DFT results

When Pt on Si's site in diamond cubic Si in Fd-3m (charge -1, spin 1/2, about C1 symmetry, nucleus: Si with 1 Pt at 2.32 Å and 3 Si at 2.34 to 2.40 Å, 2.32 Å from the atom with the most spin) is calculated with r2SCAN on HSE06 geometries (remark: not the lowest state that a search found; the ground state is unsure; rough, as it's sensitive to the k-mesh; the isotropic part lacks core polarization), the isotropic ²⁹Si hyperfine coupling a is -64.3 MHz and the axial ²⁹Si hyperfine coupling b (A∥ = a + 2b) is -12.0 MHz.